First-principles data

r²SCAN gives HgW₃V in P4/nmm, no. 129 a bulk modulus of 176 GPa. PBEsol gives Li2Sc6Sb3Se6 in P-31m a bulk modulus of 47 GPa. r²SCAN predicts that Mo₅Nb₇In₄O₂₄ in Cm, no. 8 has a bulk modulus of 48 GPa. r²SCAN gives AlGa₂Pd₂ in P-3m1, no. 164 a bulk modulus of 133 GPa. r²SCAN gives ScHf6Pt7Ge7 in Imm2 a bulk modulus of 158 GPa. r²SCAN+D4 gives HfAl₂S₄ in P6₃/mmc, no. 194 a bulk modulus of 45 GPa. r²SCAN+U predicts that Gd7Cu16ZnO32 in P1 has a bulk modulus of 156 GPa. r²SCAN predicts that Mo₆NdAs₂Te₆ in R-3, no. 148 has a bulk modulus of 67 GPa. r²SCAN+U+rVV10 predicts that Cr₄Ge₂O₉Cl₂ in P321, no. 150 has a bulk modulus of 36 GPa. r²SCAN gives Cd₃GeTe₄ in P-43m, no. 215 a bulk modulus of 38 GPa. r²SCAN+rVV10 predicts that Sn₈Sr₈K₈HCl₃₈F in P1, no. 1 has a bulk modulus of 27 GPa.